According to r2SCAN+U+rVV10, Cl6KNaW in P-31c, No. 163 has a conduction-band density-of-states effective mass of 1.6 m_e, an effective density of states in the conduction band at 300 K of 5.3e+19 cm^-3, an energy difference from the first conduction band to the next with the same spin of 0.00 eV, a separation between the spin-up and spin-down conduction band minima of 0.99 eV, an effective mass of holes of 4.3 m_e and a valence-band density-of-states effective mass of 4.2 m_e.

According to r2SCAN+U, BaF6NiPb in P3, No. 143 has a conduction-band density-of-states effective mass of 6.0 m_e, an effective density of states in the conduction band at 300 K of 3.7e+20 cm^-3, an energy difference from the first conduction band to the next with the same spin of 0.10 eV, a separation between the spin-up and spin-down conduction band minima of 0.30 eV, an effective mass of holes of 9.3 m_e and a valence-band density-of-states effective mass of 8.2 m_e.

At the r2SCAN+U level, KVP2O7 in P21/c shows a conduction-band density-of-states effective mass of 6.3 m_e, an effective density of states in the conduction band at 300 K of 3.9e+20 cm^-3, an energy difference from the first conduction band to the next with the same spin of 0.00 eV, a separation between the spin-up and spin-down conduction band minima of 1.28 eV, an effective mass of holes of 40 m_e and a valence-band density-of-states effective mass of 13 m_e.

At the r²SCAN level, K2LaO4Pu in P2/m, No. 10 shows a conduction-band density-of-states effective mass of 4.1 m_e, an effective density of states in the conduction band at 300 K of 2.1e+20 cm^-3, an energy difference from the first conduction band to the next with the same spin of 0.25 eV, an effective mass of holes of 25 m_e, a valence-band density-of-states effective mass of 13 m_e and an effective valence band density of states (300 K) of 1.2e+21 cm^-3.

According to r2SCAN+U+rVV10, CdCl8H2Mn in C2/m, No. 12 has a conduction-band density-of-states effective mass of 3.9 m_e, an effective density of states in the conduction band at 300 K of 2e+20 cm^-3, an energy difference from the first conduction band to the next with the same spin of 0.39 eV, a separation between the spin-up and spin-down conduction band minima of 1.70 eV, an effective mass of holes of 5.2 m_e and a valence-band density-of-states effective mass of 7.5 m_e.

According to r2SCAN+rVV10, Ba2GaMnS5 in Cmc21, No. 36 has a conduction-band density-of-states effective mass of 3.4 m_e, an effective density of states in the conduction band at 300 K of 1.6e+20 cm^-3, an energy difference from the first conduction band to the next with the same spin of 1.19 eV, an effective mass of holes of 2.0 m_e, a valence-band density-of-states effective mass of 4.1 m_e and an effective valence band density of states (300 K) of 2.1e+20 cm^-3.

According to r²SCAN, Ba2YAg5S6 in C2/m has a conduction-band density-of-states effective mass of 0.65 m_e, an effective density of states in the conduction band at 300 K of 1.3e+19 cm^-3, a CB1–CB2 separation of 0.64 eV, an effective mass of holes of 1.1 m_e, a valence-band density-of-states effective mass of 1.1 m_e and an effective valence band density of states (300 K) of 3.1e+19 cm^-3.

According to r2SCAN+U, In2GaVO6 in R3 has a conduction-band density-of-states effective mass of 0.33 m_e, an effective density of states in the conduction band at 300 K of 4.8e+18 cm^-3, an energy difference from the first conduction band to the next with the same spin of 0.40 eV, an effective mass of holes of 5.7 m_e, a valence-band density-of-states effective mass of 6.6 m_e and an effective valence band density of states (300 K) of 4.3e+20 cm^-3.

At the r2SCAN+rVV10 level, C16H12Mn3N2O16 in P-1, No. 2 shows a conduction-band density-of-states effective mass of 5.8 m_e, an effective density of states in the conduction band at 300 K of 3.5e+20 cm^-3, an energy difference from the first conduction band to the next with the same spin of 0.11 eV, an effective mass of holes of 50 m_e, a valence-band density-of-states effective mass of 12 m_e and an effective valence band density of states (300 K) of 1.1e+21 cm^-3.

At the r2SCAN+rVV10 level, C6H6BrN5 in P21 shows a conduction-band density-of-states effective mass of 8.0 m_e, an effective density of states in the conduction band at 300 K of 5.7e+20 cm^-3, a CB1–CB2 separation of 0.00 eV, an effective mass of holes of 10 m_e, a valence-band density-of-states effective mass of 7.4 m_e and an effective valence band density of states (300 K) of 5.1e+20 cm^-3.

According to r²SCAN, CsPdF3 in Pm-3m has a conduction-band density-of-states effective mass of 4.2 m_e, an effective density of states in the conduction band at 300 K of 2.2e+20 cm^-3, an energy difference from the first conduction band to the next with the same spin of 0.64 eV, an effective mass of holes of 1.0 m_e, a valence-band density-of-states effective mass of 9.7 m_e and an effective valence band density of states (300 K) of 7.6e+20 cm^-3.

At the r2SCAN+rVV10 level, C9H6BrClS in P21/c, No. 14 shows a conduction-band density-of-states effective mass of 12 m_e, an effective density of states in the conduction band at 300 K of 1e+21 cm^-3, a CB1–CB2 separation of 0.00 eV, an effective mass of holes of 5.0 m_e, a valence-band density-of-states effective mass of 7.4 m_e and an effective valence band density of states (300 K) of 5e+20 cm^-3.